First-principles data

Bi2 Fe1 O6 Sc1 (R3, no. 146) / PBE+U (remark: not the ground state) / largest atomic spin magnetic moment 4.268 μB
15R-ZnS (R3m) / PBEsol / unit-cell parameter a 3.783 Å / length of lattice vector c 46.43 Å [experiment: a = 3.82, c = 46.8 Å (15R, hexagonal axes)]